hydroxylated monoclinic HfO2(-111) slab with a terminal OH density of 2.3 nm⁻² and a bridging OH density of 2.3 nm⁻², reaction C4H9S* + H* → BuSH at a full inhibitor layer of butanethiol (bound by BuSH + OH* → C4H9S* + H2O; 3.8 per nm²), in-plane cell area 1.31 nm²; transition-state theory on optB88-vdW//r2SCAN+rVV10 (remark: r2SCAN+rVV10 missed its lab check on layers' densities and losses; the saddle may be that of another motion); Arrhenius activation energy for the forward reaction (250 °C) 0.71 eV; lg(k_forward/s⁻¹) at 250 °C 6.3; common logarithm of the rate coefficient for the reverse process (per second) at 250 °C 10.6
0.50 ML O/W(110) in the (2×1) phase (3-fold hollow sites), reaction C4H9S* → C4H8 + S* + H* at a full inhibitor layer of butanethiol (bound by BuSH → C4H9S* + ½ H2; 5.3 per nm²), in-plane cell area 1.70 nm²; transition-state theory on optB88-vdW//r2SCAN+rVV10 (remark: r2SCAN+rVV10 missed its lab check on layers' densities and losses; a higher saddle may lie on the way; with estimated vibrations); Arrhenius activation energy for the forward reaction (250 °C) 1.68 eV; lg(k_forward/s⁻¹) at 250 °C -2.5
bare Ru(0001), reaction 2 SiC4H11O3* → SiC4H12O3* + C4H9 + SiHO3* at a full inhibitor layer of butyltrihydroxysilane (bound by Si(nBu)(OH)3 → SiC4H11O3* + ½ H2; 5.1 per nm²), 1.57 nm² cell; transition-state theory on r2SCAN+rVV10 (remark: this method missed its lab check on layers' densities and losses; with estimated vibrations); Arrhenius activation energy for the forward reaction (250 °C) 2.62 eV; log₁₀(Af/s⁻¹) at 250 °C 13.8; lg(k_forward/s⁻¹) at 250 °C -11.4; base-10 logarithm of the per-site forward rate in s⁻¹ at 250 °C, assuming no reverse reaction -11.4
clean (0001) facet of Co, reaction C2H5O* → C2H4O + H* at a full inhibitor layer of ethanol (bound by EtOH → C2H5O* + ½ H2; 5.4 per nm²), in-plane cell area 1.47 nm²; transition-state theory on r2SCAN+rVV10 (remark: this method missed its lab check on layers' densities and losses); Arrhenius activation energy for the forward reaction (250 °C) 0.83 eV; log₁₀(Af/s⁻¹) at 250 °C 13.1; lg(k_forward/s⁻¹) at 250 °C 5.1; common logarithm of the rate coefficient for the reverse process (per second) at 250 °C 11.7
bare Mo(110), reaction C2H5O* → C2H5* + O* at a full inhibitor layer of ethanol (bound by EtOH → C2H5O* + ½ H2; 5.9 per nm²), 1.54 nm² cell; transition-state theory on rev-vdW-DF2//r2SCAN+rVV10 (remark: r2SCAN+rVV10 missed its lab check on layers' densities and losses; the reference surface relaxed to a lower form; the top and products are at different molecules of the layer; with estimated vibrations); Arrhenius activation energy for the forward reaction (250 °C) 0.77 eV; lg(k_forward/s⁻¹) at 250 °C 6.1; base-10 logarithm of the per-site forward rate in s⁻¹ at 250 °C, assuming no reverse reaction 6.1
clean (100)-oriented TiN surface, reaction C2F3O2* → CF3* + CO2 at a full inhibitor layer of CF3COOH (bound by CF3COOH → C2O2F3* + ½ H2; 5.6 per nm²), in-plane cell area 1.78 nm²; transition-state theory on rev-vdW-DF2//r2SCAN+rVV10 (remark: r2SCAN+rVV10 missed its lab check on layers' densities and losses; a higher saddle may lie on the way; with estimated vibrations); Arrhenius activation energy for the forward reaction (250 °C) 2.93 eV; lg(k_forward/s⁻¹) at 250 °C -15.0; common logarithm of the rate coefficient for the reverse process (per second) at 250 °C 3.1